Calculated properties

compound & case & theory & remark & result \\
\hline
α-cristobalite SiO2(101) slab bearing 4.9 single silanols (≡Si-OH) per square nanometer of surface & band of the rock of CH3 bonded to Si (mixed with the antisymmetric Si-C stretch of CH3 bonded to Si; the 3rd highest in wavenumber of 3 such; one mode per cell) at the reacting site after the step O-H* + SiMe3(OMe) → O-SiMe2(OMe)* + CH4, 1.6 nm² surface cell & DFT-PBEsol & not checked against measurements; the product may have lower forms; less sure, as it couples to atoms that were held & infrared intensity (per cell, field normal to the surface) 3.1 km/mol \\
clean p(2×2)-reconstructed Si(100) surface with asymmetric dimers & band of the skeletal bend at CH bonded to two C and Hf (the lower in wavenumber of 2 such; 2 modes per cell) at the reacting site after the step HfCp(NMe2)3 → Hf(C5H5)(NMe2)2* + NMe2*, 1.2 nm² surface cell & DFT-PBEsol & not checked against measurements; the product may have lower forms; rough, from few k-points & infrared intensity (per cell, summed over both in-plane directions) 2.0 km/mol \\
bare (0001)-oriented Ru & band of the umbrella of CH3 bonded to Ru and Si (2 modes per cell) at the reacting site before the step SiMe3* → SiMe2* + Me* (earlier: SiMe3(NMe2) dissociates at its bond to NMe2), 1.0 nm² surface cell & rev-vdW-DF2 & not checked against measurements & infrared intensity (per cell, field normal to the surface) 1.2 km/mol \\
β-Si3N4(0001) with 6.0 NH2 and 6.0 NH per nm² & band of the rock of CH2 bonded to two C (mixed with the rock of CH3 bonded to C; one mode per cell) at the reacting site after the step N-H* + Ru(EtCp)(dmpd) → N-Ru(EtCp)* + Hdmpd (dmpd = 2,4-dimethylpentadienyl), 1.5 nm² cell & DFT-PBEsol & not checked against measurements; the product may have lower forms & infrared intensity (per cell, field normal to the surface) 2.9 km/mol \\
amorphous InGaZnO4 with 6.9 OH per nm² & band of the O-H stretch of OH bonded to Ga and W (one mode per cell) at the reacting site after the step O-WF5* + H2O → O-WF4(OH)* + HF (earlier: WF6 binds at O-H and loses F as HF), 1.2 nm² cell & DFT-PBEsol & not checked against measurements; one small patch, and a learned potential made the glass; the product may have lower forms; rough, from few k-points & infrared intensity (per cell, summed over both in-plane directions) 16 km/mol \\
hydroxylated α-Al2O3(0001), with 15.3 bridging OH per nm² & band of the bend of OH bonded to two Al and Ru (the higher in wavenumber of 2 such; one mode per cell) at the reacting site after the step Ru(chd)(CO)3 → Ru(chd)(CO)2* + CO (chd = 1,3-cyclohexadiene), 1.4 nm² cell & r2SCAN+rVV10 & not checked against measurements; the product may have lower forms & infrared intensity (per cell, field normal to the surface) 35 km/mol \\